With r²SCAN, we obtain for Ni3VTe2S2 in Cmm2 a site moments (V) of 0.21 μB, a site moments (Te) of 0.04 μB and a site moments (S) of 0.04 μB.

With r²SCAN, we obtain for Y4IrSe3 in Cmmm an electrons per atom (filled shells, Y 4d) of 2.0, a band centre from the Fermi level (filled shells, Y 4d) of -3.15 eV, an electrons per atom (filled shells, Ir 5d) of 8.1, a band centre from the Fermi level (filled shells, Ir 5d) of -2.62 eV, an electrons per atom (filled shells, Se 4p) of 4.7 and a band centre from the Fermi level (filled shells, Se 4p) of -4.48 eV.